First-principles data

With r2SCAN, we obtain for a near-interface V_Si at SiO₂/relaxed Si₀.₂₅Ge₀.₇₅(001) (0.2 Å deep in the a-SiO₂ layer measured from interface 1, bonded to 2 O and 2 Si) (remark: one site in one model; a metastable level in HSE06; the defect moves or rebonds away from this site; includes a wider rearrangement of the stack; not converged with the cell's size; the same calculation in HSE06 missed its lab check) a transition level above valence band of Si0.25Ge0.75 (-1/-2) of 0.36 eV.